Simulation summary

DFT-LDA gives a two-dimensional (2D) nanosheet of WSeTe (bilayer, 0° twist, Se atop W) an interlayer binding energy of the bilayer of 0.220 J/m².
PBE+D3(BJ) predicts that a two-dimensional (2D) nanosheet of InGaSe$_{2}$ (two monolayers stacked with a 180° twist, selenium over hollow sites) has an interlayer binding energy of the bilayer of 0.297 J/m².
DFT-LDA gives a two-dimensional (2D) nanosheet of GeC (bilayer, 180° twist, C on top of Ge) an interlayer binding energy of the bilayer of 0.239 J/m².
PET-MAD-S 1.6+D3(BJ) (machine-learned potential) gives a two-dimensional (2D) nanosheet of SnSSe (two monolayers in the same orientation, selenium above selenium) an interlayer binding energy of the bilayer of 0.280 J/m².